Within PBEsol, the (210) surface of LiRhIn2 [Fm-3m] is found to have a work function of 4.0 eV.

The (111) face of Co1 Ir1 V6 [Pm3̄, #200] was studied in r²SCAN, where its work function equals 3.9 eV.

Within r2SCAN+rVV10, the (0001) face of B3 Hf2 [R3̄m, #166] is found to have a work function of 4.9 eV.

The (110) surface of Ta4FeCu [P4/mcc] was studied in r²SCAN, where its work function equals 3.7 eV.

The (031) surface of W2OsB2 [Pnnm] was studied in r²SCAN, where its work function equals 4.9 eV.

The (112̄8) face of As2 Ni1 Zr2 [P6₃/mmc, #194] (treated as non-magnetic) was studied in r2SCAN+rVV10, where its work function equals 3.9 eV.

Within r²SCAN, the (100) face of CsCl-type PdBe is found to have a work function of 4.4 eV.

The (101̄2) face of As1 Au1 Sr1 [P6₃/mmc, #194] was studied in r²SCAN, where its work function equals 3.3 eV.